Simulation summary

Crystal & Case & Method & Remark & Log10 of the uptake rate on Ru(0001) over that on SiOCH (150 °C) & Log10 of the uptake rate on Ru(0001) over that on SiOCH (250 °C) \\
\hline
bare Ru(0001) surface versus a methylated amorphous SiO$_{2}$ surface used to model SiOCH, with 2.8 Si-CH$_{3}$ and 1.4 OH per nm² & initial uptake of RuO4 after the inhibitor butylphosphonic acid (100 Pa; a layer with a one-molecule gap in each cell wherever it stays, which leaves SiOCH with none), precursor pressure of 10 Pa & transition-state theory on r2SCAN+rVV10 (no better than guessing on published processes) & this method missed its lab check on sticking probabilities; first steps on ideal surfaces, not a film's selectivity; one patch of a glass that a learned potential made; the slab may have a lower form; this approach missed its lab check on selectivity; uptake on Ru(0001) is rough; uptake on SiOCH may be too low & 13.2 & 11.5 \\